Computed values

| compound | space group | case | method | mean outward shift of the defect site's first shell of neighbours [Å] | largest shift of a host atom [Å] |
|---|---|---|---|---|---|
| ordered In$_{0.25}$Ga$_{0.75}$Se | Pmm2 | neutral Ga$_{In}$ defect, cell size N$_{atoms}$ = 32 | rVV10 | -0.134 | 0.179 |